Calculated properties

r2SCAN gives α-Al3Y (remark: not checked against measurements) a square of the intraband plasma energy along the a axis of 12.6 eV² and a squared Drude plasma frequency (ħω_p)² along c of 32.7 eV². rev-vdW-DF2//r2SCAN+rVV10 gives MoCl5 adsorbed on a full inhibitor layer of acetylacetone (enol) (bound by Hacac → C5H7O2* + ½ H2; 2.7 per nm²), less one molecule per cell, on clean W(110) surface (1.48 nm² cell) (remark: not checked against measurements) an energy change on adsorption of the intact molecule (negative if bound) of -6.14 eV. harmonic transition-state theory on optB88-vdW//rev-vdW-DF2 predicts that the dissociation of adsorbed MoO2(NH3)Br2 into adsorbed MoO2(NH2)Br2 and H on Mo/N-terminated β-Mo2N(001) (remark: the same calculation in rev-vdW-DF2 missed its lab check on barriers; a much lower path may exist) has a log10 k_fwd (s⁻¹) at 200 °C of -6.0, a log10 k_fwd (s⁻¹) at 300 °C of -2.7, a log10 k_fwd (s⁻¹) at 400 °C of -0.4 and a log10 of the reverse rate coefficient in s⁻¹ per surface site at 300 °C, for unit coverages of the reacting species of -1.5. rev-vdW-DF2 predicts that Rh(CH2CCH2) adsorbed on RhSi(011) (MnP type, b < a < c setting) with Si termination has a minimum adsorbate–surface Rh–Si distance of 2.24 Å, a minimum Rh-Rh bond length between adsorbate and surface of 2.71 Å, a minimum adsorbate–surface C–Si distance of 1.92 Å, a minimum adsorbate–surface C–Rh distance of 2.26 Å, a longest carbon-hydrogen bond length in the adsorbate of 1.11 Å and a longest intra-adsorbate C-C bond length of 1.53 Å. r2SCAN+rVV10 gives t-phase Hf0.5Zr0.5O2 (space group P42/nmc) with 18.8 cation% Sn (stress-free, one quasi-random Hf13Zr13Sn6O64 cell) an effective number of nearest neighbors of Sn of 5.7, an average bond length of Sn of 2.065 Å, an effective number of nearest neighbors of Hf of 6.2, an average bond length of Hf of 2.121 Å, an effective number of nearest neighbors of Zr of 6.3 and an average bond length of Zr of 2.139 Å. scalar-relativistic r2SCAN predicts that an isolated pair of neutral Zn and Sn atoms (lowest electronic state found) has an E(next) − E(lowest) for the electron configurations found at R = 2.4 Å of 0.97 eV. rev-vdW-DF2 gives SiMe3(NHSiMe3) adsorbed on Ir(111), with a quarter layer of O in fcc hollows (2×2) (coverage 0.98 per nm², intact) (remark: not checked against measurements) an adsorption energy, negative when adsorption is favourable of -1.00 eV. transition-state theory on r2SCAN-D4//PBE0-D3(BJ) gives the gas-phase reaction InCl2(NHiPr) → InHCl2 + HN=CMe2 (remark: not checked against measurements) a base-10 logarithm of the high-pressure limiting rate constant (in s⁻¹) at 200 °C of -0.8, a base-10 logarithm of the high-pressure limiting rate constant (in s⁻¹) at 300 °C of 1.7 and a base-10 logarithm of the high-pressure limiting rate constant (in s⁻¹) at 400 °C of 3.4.